First-principles data

We ran HSEsol on monoclinic MnPTe₃ (C2/m) and found that its largest spin moment on one atom is 4.252 μB.